First-principles data

Q: What does r²SCAN give for Zn4Au5Ti (space group P4/mmm) (remark: doubtful: two programs disagree under PBEsol)?
A: The average DOS within approximately ±0.4 eV of the Fermi level is 0.346 states/eV per atom and the max. atomic spin moment m_s is 0.752 Bohr magnetons.